First-principles data

tetragonal In3AgSc4 (P4/mmm) by DFT-r2SCAN => unscreened Drude plasma frequency ħω_p 3.29 eV, minimum principal-axis bare plasma energy ħω_p,min 3.13 eV, lowest volume plasmon energy E_p 12.39 eV, absorptance averaged over the solar spectrum in the opaque limit 45 %, T_lum (film thickness 10 nm) 26 %, width of the hyperbolic frequency range 0.00 eV